Calculated properties

NaSbN2 in R-3m | PET-OMAD-S (machine-learned potential) | elastic constant C$_{44}$ 40.54 GPa | isotropic Poisson ratio (VRH) 0.220 | speed of sound (longitudinal, polycrystalline) 5.934 km s⁻¹ | polycrystalline transverse sound velocity 3.554 km s⁻¹ | Debye temperature from elastic constants 502.9 K